Calculated properties

transition-state theory on HSE06-D3(BJ)//r2SCAN+rVV10 predicts that the reaction C5H7O2* + H2O → Hacac + OH* at a full inhibitor layer of acetylacetone (enol) (bound by Hacac + OH* → C5H7O2* + H2O; 2.8 per nm²) on wurtzite CoO(0001) with 5.7 bridging OH per nm² (a model of cobalt's native oxide) (1.40 nm² cell, gas at 10 Pa) (remark: r2SCAN+rVV10 missed its lab check on layers' densities and losses; a higher saddle may lie on the way; a lower path may exist; includes a rearrangement of the surface; the saddle may be that of another motion) has a lg(r$_{net}$ / s⁻¹) per site, competing pathways excluded, T = 150 °C of -8.0, a lg(r$_{net}$ / s⁻¹) per site, competing pathways excluded, T = 250 °C of -6.2, a lg(r$_{net}$ / s⁻¹) per site, competing pathways excluded, T = 350 °C of -5.0 and a lg(r$_{net}$ / s⁻¹) per site, competing pathways excluded, T = 450 °C of -4.2.

DFT (r2SCAN) gives an In atom (neighbours O at 2.05, 2.09, 2.15 and 2.40 Å; nearest metal Ga at 2.89 Å; 1.83 Å from the defect) at an O vacancy (charge +1; the missing O was bonded to 1 In and 2 Ga; nearest metals Ga at 1.7 Å, In at 1.8 Å, Ga at 2.5 Å, Zn at 3.4 Å and In at 3.4 Å) in a-InGaZnO$_4$ (low density, 5.53 g/cc) (remark: not checked against measurements; a learned potential made the glass; this method's Ga and In couplings were 30 to 70% too small in two measured radicals; the isotropic part lacks core polarization; this form is never the stable one in HSE06) an a$_{iso}$(¹¹⁵In) of 1176 MHz, a ¹¹⁵In hyperfine coupling tensor principal component (smallest in magnitude) of 1113 MHz, an intermediate-magnitude principal value of the ¹¹⁵In hyperfine tensor of 1124 MHz and a largest-magnitude principal value of the ¹¹⁵In hyperfine tensor of 1292 MHz.